DFT results

| Crystal | Space group | Case | Theory | Remark | Highest zone-center phonon frequency [cm-1] |
|---|---|---|---|---|---|
| RuSn2 | I4/mcm, tetragonal | +0.8% (100) biaxial strain | DFT-PBEsol | without LO-TO splitting | 229 |
| HfNb2O7 | Pa-3 | at 4 GPa | DFT-PBEsol | without LO-TO splitting | 1000 |